First-principles data

[HSE06] Ni3Pb (#139): calculated band gap = 0.00 eV
[HISS] Sc2PBi (#194), (11-20) biaxial strain, ε_∥ = +1.5%, ε_⊥ = 0: calculated band gap = 0.00 eV
[PBEsol] BaCuZn3 (I4mm), on the lattice of BaPtZn3: calculated band gap = 0.00 eV
[PBEsol] Sc2AsTe (P63/mmc), -3% biaxial strain in the (0001) plane: calculated band gap = 0.00 eV